Calculated properties

When B trapped at a vacancy in Hf [P63/mmc] (B next to 6 Hf, including the vacancy's formation, B taken from α-rhombohedral B) is calculated with PBEsol on rescaled r²SCAN geometries (remark: not checked against measurements; a site further from the vacancy may bind it more), the energy of solution ΔE_sol (ZPE not included) is 2.01 eV.
We ran harmonic transition-state theory on optB88-vdW//rev-vdW-DF2 on the reaction Rh(CH2CHCH2)(CO)2* → Rh(CO)2* + CH2CHCH2* on Si-terminated MnP-type RhSi(011) (axes b < a < c) precovered with 20.2 Rh per nm² (1.58 nm² of surface per periodic cell) (remark: the same calculation in rev-vdW-DF2 missed its lab check on clean surfaces' barriers; the surface itself rearranges; may be too fast, as any rise to the separated fragments isn't counted) and found that its log10 of the probability of reaction per surface impingement from the gas at 300 °C is 0.0.
When an H atom (no metal; nearest O at 2.42 and 2.93 Å; H at 0.748 Å) at an O vacancy with two H 2.4 and 2.7 Å away (charge +1; as H2; the missing O was bonded to 1 In, 1 Ga and 1 Zn; the metals nearest to the vacant site are Ga at 2.0 Å, Zn at 2.0 Å, In at 2.9 Å, Ga at 3.1 Å and Ga at 3.2 Å) in amorphous oxide with a metal composition of In:Ga:Zn = 1:2:1 is calculated with LAK on r²SCAN geometries (remark: not checked against measurements; a learned potential made the glass; this form is never the stable one in HSE06), the isotropic hyperfine constant A_iso of ¹H is 4.8 MHz, the ¹H hyperfine coupling tensor principal component (smallest in magnitude) is -1.2 MHz, the second-strongest principal hyperfine coupling to the hydrogen-1 nucleus is 1.8 MHz and the principal value of A(¹H) with the largest magnitude is 13.7 MHz.
We ran RPBE//rev-vdW-DF2 on the H2O2 adsorbate on Ir(111) with an existing adlayer of 1.9 C5H4Me per nm² (1.61 nm² of surface per periodic cell) (remark: the same calculation in rev-vdW-DF2 missed its lab check on clean surfaces; the clean surface's cell may differ in width) and found that its shift in adsorption energy vs. the clean surface (positive if weaker) is 0.09 eV.
When a pair made of magnesium substituting for silicon and titanium substituting for silicon in β-Si3N4 (charge -1, spin 1/2, about C1 symmetry, nucleus: N with 2 Si at 1.74 Å and 1 Mg at 2.02 Å, with the most spin) is calculated with r²SCAN on HSE06 geometries, the quadrupolar coupling constant CQ for nitrogen-14 is 4.48 MHz and the net spin within the atom's Voronoi cell is 0.686 electrons.
When Hf0.25Zr0.75O2:Y (Pca2₁, 6.25% cation-site substitution, 1.56% of O sites vacant for charge balance) (unstressed, disorder represented by a single Zr23Hf7Y2O63 quasirandom cell) is calculated with HSE (remark: not checked against measurements), the Hill bulk modulus, BH is 206 GPa and the arithmetic mean of the Voigt and Reuss shear moduli is 102 GPa.
We ran ωB97M-V//ωB97X-D3(BJ) on the gas-phase dissociation Ru(CO)4(py)⁻ (in loosely held pieces) → Ru(CO)3(py)⁻ + CO (py: pyridine) (remark: not checked against measurements) and found that its dissociation energy (T = 0 K) is 1.25 eV.
When the oxygen-vacancy–fluorine complex near the interface of m-HfO2(001) grown on a-SiO2 (d = 0.5 Å from interface 2 into m-HfO2) is calculated with TASK (remark: one site in one model; one charge is only metastable; includes a wider rearrangement of the stack; the same calculation in HSE06 missed its lab check), the CTL (-2/-3) relative to the m-HfO2 VBM is 5.85 eV.
When CH2CH adsorbed on Al/Cu-terminated η2-CuAl(001) (axes b < c < a) is calculated with rev-vdW-DF2 (remark: this method missed its lab check), the reaction energy of formation from gaseous CH4 and gaseous H2 is 2.01 eV.
We ran HSE on silver substituting for silicon in zincblende Si0.5Ge0.5 (ordered alloy, total magnetic moment 2 μB for q = -1 and 1 μB for q = -2) (remark: the spin is unsure; such values missed their lab check) and found that its relaxation energy in charge state -1, from the equilibrium geometry of charge state -2 is 0.11 eV, its S (q = -1, from the q = -2 geometry) is 7.0, its ħΩ (charge -1, -1/-2 configuration coordinate) is 16 meV, its relaxation energy in charge state -2, from the equilibrium geometry of charge state -1 is 0.10 eV, its S (q = -2, from the q = -1 geometry) is 6.9 and its ħΩ (charge -2, -1/-2 configuration coordinate) is 15 meV.
When ZrO2:Al (12.5 cat%) in the monoclinic P21/c phase with compensating V_O on 3.12% of sites (coherent with the (111) plane of the polar phase at +2% biaxial strain, in its own most stable orientation, one SQS supercell (Zr28Al4O62)) is calculated with GGA-PBEsol (remark: not checked against measurements), the computed band-gap energy (counting any defect levels) is 3.5 eV.
We ran ωB97M-V/SMD//B3LYP-D4 with no outer waters on aqueous [Zn(C10H12N2O8)(OH)]³⁻ (distorted octahedral, singlet, ligand bound by 2 amine N and 3 carboxyl O; ligand, in any protonation state: ethylenediaminetetraacetate) and found that its E_HOMO is -8.576 eV, its energy of the lowest unoccupied molecular orbital (which may be diffuse) is 0.825 eV, its continuum-model energy of solvation is -1474.1 kJ/mol and its electric dipole moment μ (centre-of-mass origin) is 13.90 D.
We ran HSE on a pair made of gallium substituting for aluminum and lanthanum substituting for aluminum in corundum (Al2O3) (charge +2, spin 1, about C1 symmetry, nucleus: O with 2 Al at 1.89 to 1.94 Å, 1 Ga at 1.94 Å, 1 O at 2.17 Å and 1 La at 2.23 Å, 2.17 Å from the atom with the most spin) and found that its Np↑ − Np↓ in the atom's PAW sphere is 0.244 electrons.
When K migration by the vacancy mechanism in W2C [P-31m] (on W's site, paired with a vacancy of W) is calculated with r²SCAN (remark: not checked against measurements), the vacancy–solute binding energy, positive for attraction is 2.09 eV.
We ran optB88-vdW//rev-vdW-DF2 on the reaction MoO2(acac)2* → MoO2(CH3C(O)CHC(CH2)O)(acac)* + H* on Mo(321) precovered with 9.0 NH per nm² (1.67 nm² cell, acac: acetylacetonate) (remark: the same calculation in rev-vdW-DF2 missed its lab check on clean surfaces' barriers; the layer rearranges into a higher form than its reference, and a lower one may exist; the search may have missed a lower arrangement of the layer) and found that its transition-state energy relative to the adsorbed reactant is 0.50 eV and its apparent activation energy relative to the gas-phase reactant is -3.38 eV.
When near-interface H interstitial in Si3N4/Si(111) (on the a-Si3N4 side, 0.6 Å from interface 1, bonds: 1 N at charge +1, 1 Si at charge -1) is calculated with HSE (remark: one site in one model; shallow levels aren't counted; its depth differs with its charge), the stable charge q for EV ≤ EF ≤ EC of Si is 1 e.
We ran HSE06-D3(BJ)//r²SCAN+rVV10 on the ligand transfer F* + HCl → Cl* + HF, which hands Cl to a top Ga atom (originally bonded to 5 F) on five-coordinate site of GaF3(01-12) (simulation cell with a 2.01 nm² cross-section parallel to the surface) (remark: not checked against measurements) and found that its energy of the most strongly bound state found relative to the separated reactants is -1.55 eV.
When a Si-centred dangling bond with O₂Si back-bonds near the interface of SiO2 on Si(001), model #2 (0.9 Å into the amorphous SiO2 from interface 1, total charge 0, reaction: Si-H + H2S → Si-SH + H2) is calculated with HSE06 + transition-state theory with a kT/h prefactor (remark: one path at one site in one model; not checked against measurements), the log10 of the ZPE-corrected forward rate constant in s⁻¹ at 125 °C is -7.7, the log10 of the ZPE-corrected forward rate constant in s⁻¹ at 400 °C is 1.0, the log10 kr (s⁻¹, ZPE-corrected, T = 125 °C) is -3.1 and the log10 kr (s⁻¹, ZPE-corrected, T = 400 °C) is 3.7.
We ran LAK with a full core hole on r²SCAN geometries on an O atom (neighbours In at 2.05 Å (which has 4 O), In at 2.08 Å (5 O), In at 2.11 Å (5 O)) in amorphous oxide with a metal composition of In:Ga:Zn = 2:3:1 (no defects, quench #7, broadening = 1 eV, energy calibrated to expt. ZnO peak) (remark: not checked against measurements; a learned potential made the glass) and found that its O K-edge absorption intensity at the top of peak 1 of 3 (as a cross section) is 0.81 Mb, its O K-edge XANES peak height (absolute cross section, 2nd of 3 peaks) is 0.95 Mb and its O K-edge absorption cross section at the 3rd of 3 peaks is 0.83 Mb.
We ran rev-vdW-DF2 on the band of the Si-O stretch of OH bonded to Si (mixed with the antisymmetric Si-O stretch of O bonded to two Si; the lower in wavenumber of 2 such; one mode per cell) at the reacting site after the step O-H* + O-Si(nPr)Cl2* → (O)2Si(nPr)Cl* + HCl (earlier: Si(nPr)Cl3 binds at O-H and loses Cl as HCl) on a-SiO2 terminated by OH at an areal density of 4.1 nm⁻² (cell covering 1.5 square nanometres) (remark: such values missed their lab check in r2SCAN+rVV10; one small patch, and a learned potential made the glass; the product may have lower forms) and found that its harmonic wavenumber is 950 cm^-1.
We ran PBE0-D3(BJ)//ωB97X-D3(BJ) on the gas-phase dissociative ionization e⁻ + PMe2(SMe) → PMe2 + SMe⁺ (rearranged) + 2 e⁻ (remark: not checked against measurements) and found that its thermochemical threshold at 0 K is 10.81 eV.
We ran harmonic transition-state theory on r²SCAN+rVV10//rev-vdW-DF2 on the reaction IrCl* → Ir* + Cl* on Al/Ir-terminated IrAl(110) precovered with 3.9 I per nm² (1.02 nm² of surface per periodic cell) (remark: the same calculation in rev-vdW-DF2 missed its lab check on clean surfaces' barriers) and found that its base-10 logarithm of the forward reaction rate constant in s⁻¹ at 200 °C is 6.2, its base-10 logarithm of the forward reaction rate constant in s⁻¹ at 300 °C is 7.3, its base-10 logarithm of the forward reaction rate constant in s⁻¹ at 400 °C is 8.2 and its log10 of the site-normalized backward rate constant in s⁻¹ at unit coverages, 300 °C is 10.3.
When a freestanding 1.12-nm-thick (111)-oriented thin film of OsAl [Pm-3m] (13-atomic-layer slab, Al termination on both surfaces, 300 K, current ∥ [1-21]) is calculated with PBEsol + non-self-consistent spin-orbit coupling on rescaled r²SCAN geometries (remark: not checked against measurements), the ballistic conductance per unit width is 9.82 G₀/nm, the ballistic conductance per unit cross-sectional area is 0.677 ×10¹⁵ S/m², the ballistic conductance per unit area relative to bulk is 0.542 and the σ/σ_bulk in the constant relaxation time approximation with τ = τ_bulk is 0.278.
We ran r²SCAN+rVV10 on r²SCAN geometries on cleavage on the (10-10) plane of TaN [P-6m2] (WC-type structure, cut between atomic planes 1.70 Å apart, with N outermost on one side and Ta on the other) (remark: not checked against measurements; the clean faces are a reconstruction, which may need heat to form) and found that its relaxed W_sep (1×1 cell, total for the two surfaces) is 4.96 J m-2.
We ran r²SCAN on interfacial diffusion of Ge along the Ti-terminated Ir(111)–TiN(111) coincidence boundary (16:13 lattice match, 13.9° rotation, strains of 0.8% and 0.8% in TiN) (remark: this method missed its lab check; an idealized interface; metastable, as the host can rebuild around the defect) and found that its Arrhenius activation energy for diffusion along [-101], including any point-defect formation term is 3.37 eV, its Arrhenius activation energy for diffusion along [1-21], including any point-defect formation term is 3.37 eV, its activation energy in the easiest direction minus the bulk value is -0.12 eV and its activation energy in the easiest direction minus the bulk value, plus the segregation energy is -0.37 eV.
We ran HSE06-D3(BJ)//r²SCAN+rVV10 on the etch step *Mg + *OH + HF(g) + NH3(g) → *Mg-F + H2O(g) + NH3(g) (HF turning OH into H2O, with NH3 as the proton's relay) on MgO(111), hydroxylated, bridging OH at 13.1 per nm² (computational cell spanning 0.91 nm² in the surface plane) and found that its computed band gap of the thin slab before the reaction step, including surface states is 3.84 eV, its highest occupied level of the slab relative to the vacuum level before reaction is -4.51 eV and its pre-reaction lowest unoccupied energy level of the slab with respect to vacuum is -0.67 eV.
We ran r²SCAN on a pair made of a vacant indium site and hydrogen in an interstitial position in CuAu-I ordered In0.5Ga0.5As [P-4m2] (In and Ga in alternate (001) planes (the real alloy is mostly random), charge -1, Cs symmetry, atom: the defect's H, with 1 As as neighbours) and found that its EZP(H) − EZP(D) in the harmonic approximation is 58 meV.
When an ordered monolayer of the carboxylic acid C7H6O2 (R-COOH → RCOO* + H*, R = phenyl, H* on a surface anion) on bare tetragonal SrTiO3(001), TiO2-ended (2.2 molecules per nm², 2 per cell) is calculated with rev-vdW-DF2 (remark: this kind of calculation missed its lab check), the film thickness from the topmost atom of the uncoated substrate to the topmost atom of the monolayer, ignoring hydrogen is 6.3 angstrom.
When a pair made of boron substituting for carbon and chlorine substituting for carbon in 4H-SiC (4H polytype, charge -1, C1 symmetry, local vibrational mode: the only one, mainly a stretch of Si-B) is calculated with PBEsol at r²SCAN's lattice (remark: may lie within the host's longitudinal optical band), the harmonic wavenumber is 961 cm^-1.
When the nearest metal to an H on metal at interstitial H (charge -1) in a-InGaZnO4 is calculated with r²SCAN ΔSCF (remark: not checked against measurements; a learned potential made the glass; some sites include a lasting rearrangement of the glass; most sites probably have a lower form), the 1σ width of the In 3d core-level shift (CLS) distribution for the 17 sites where that species is In is 0.21 eV and the 1σ width of the Zn 2p core-level shift (CLS) distribution for the 31 sites where that species is Zn is 0.24 eV.
When gaseous Hf(OSiH2OSiH2(cyclo[C(CH3)CHCHCHCH]))(CH3O)(MeCp)(CH3) is calculated with ωB97X-D3(BJ), the net dipole moment is 2.16 D.
We ran r²SCAN+rVV10 on ZrO2 in the tetragonal P42/nmc structure with Ho replacing 12.5% of the cations, charge-balanced by vacancies on 3.12% of the O sites (unstressed, disorder represented by a single Zr28Ho4O62 quasirandom cell) and found that its crystal volume per cation-sublattice site is 33.87 Å^3.